Simulation summary

O8 Si1 Sn1 Zn4 (I-4) was studied in DFT-PBEsol, where its enthalpy of formation equals -1.73 eV/atom. Be1 Hg1 S4 Zn2 (R3m) (ε_[1-100] = -0.75%, uniaxial) was studied in DD-RSH-CAM, where its theoretical minimum direct band gap equals 2.441 eV. Ca1 O8 Sr1 W2 (I-4) was studied in DFT (r2SCAN), where its mass density equals 6.234 g cm⁻³, its average nearest-neighbour interatomic distance equals 1.908 Å, its a-axis lattice constant equals 5.342 Å, its cell parameter along the c axis equals 11.63 Å, its mean interatomic distance between strontium and its 8 nearest neighbouring atoms equals 2.557 Å and its mean interatomic distance between calcium and its 8 nearest neighbouring atoms equals 2.498 Å. Ga6 Si5 (R-3c) was studied in DFT-PBEsol, where its Voigt–Reuss–Hill shear modulus equals 51.46 GPa, its aggregate Young's modulus Y (VRH) equals 126.6 GPa, its C11 equals 142.4 GPa, its C12 equals 42.15 GPa and its C13 equals 44.30 GPa.